First-principles data

rhombohedral Cu₂BN in R3m, #160 | r²SCAN | root-mean-square Fermi velocity 8.97 10⁵ m/s | plasma frequency along a 6.62 eV | plasma frequency along b 6.62 eV | plasma frequency along c 1.57 eV
monoclinic TaNbN₂ in Pm, #6 | r²SCAN | root-mean-square Fermi velocity 6.99 10⁵ m/s | plasma frequency along a 3.22 eV | plasma frequency along b 3.17 eV | plasma frequency along c 3.10 eV
hexagonal HfTi₃ in P6₃/mmc, #194 | r²SCAN | root-mean-square Fermi velocity 3.30 10⁵ m/s | plasma frequency along a 3.60 eV | plasma frequency along b 3.60 eV | plasma frequency along c 3.60 eV
rhombohedral Sn₃As₂ in R-3m, #166 | r²SCAN | root-mean-square Fermi velocity 9.53 10⁵ m/s | plasma frequency along a 4.76 eV | plasma frequency along b 4.76 eV | plasma frequency along c 5.64 eV
trigonal Ta₂VMn₃ in P-3m1, #164 | r²SCAN | root-mean-square Fermi velocity 6.78 10⁵ m/s | plasma frequency along a 4.62 eV | plasma frequency along b 4.62 eV | plasma frequency along c 4.63 eV
hexagonal ZrTi₃ in P6/mmm, #191 | r²SCAN | root-mean-square Fermi velocity 2.07 10⁵ m/s | plasma frequency along a 1.75 eV | plasma frequency along b 1.75 eV | plasma frequency along c 2.62 eV
orthorhombic ThCoGe in Pnma, #62 | r²SCAN | root-mean-square Fermi velocity 2.90 10⁵ m/s
cubic Pd₃Cu₁₂Si₄ in I-43d, #220 | r²SCAN | root-mean-square Fermi velocity 3.11 10⁵ m/s | plasma frequency along a 2.50 eV | plasma frequency along b 2.50 eV | plasma frequency along c 2.50 eV
Ba2CdNbO6 in Fm-3m | r²SCAN | root-mean-square Fermi velocity 3.13 10⁵ m/s | plasma frequency along a 2.49 eV | plasma frequency along b 2.49 eV | plasma frequency along c 2.49 eV
cubic Au₃Al in Pm-3m, #221 | r²SCAN | root-mean-square Fermi velocity 12.70 10⁵ m/s | plasma frequency along a 8.62 eV | plasma frequency along b 8.62 eV | plasma frequency along c 8.62 eV
tetragonal Cu₂GaAl₃ in P-4m2, #115 | r²SCAN | root-mean-square Fermi velocity 12.06 10⁵ m/s | plasma frequency along a 8.16 eV | plasma frequency along b 8.16 eV | plasma frequency along c 7.65 eV
orthorhombic Y₂ZnS in Cmcm, #63 | r²SCAN | root-mean-square Fermi velocity 3.96 10⁵ m/s | plasma frequency along a 3.47 eV | plasma frequency along b 2.42 eV | plasma frequency along c 3.77 eV
moncheite (PtTe₂) | r²SCAN | root-mean-square Fermi velocity 6.56 10⁵ m/s
rhombohedral AgZn₃ in R-3m, #166 | r²SCAN | root-mean-square Fermi velocity 12.54 10⁵ m/s | plasma frequency along a 8.76 eV | plasma frequency along b 8.76 eV | plasma frequency along c 8.52 eV
triclinic Ca₄ZrTiNb₂O₁₂ in P-1, #2 | r²SCAN | root-mean-square Fermi velocity 3.02 10⁵ m/s | plasma frequency along a 2.09 eV | plasma frequency along b 2.29 eV | plasma frequency along c 1.28 eV
Rh2As in Fm-3m | r²SCAN | root-mean-square Fermi velocity 8.32 10⁵ m/s | plasma frequency along a 6.34 eV | plasma frequency along b 6.34 eV | plasma frequency along c 6.34 eV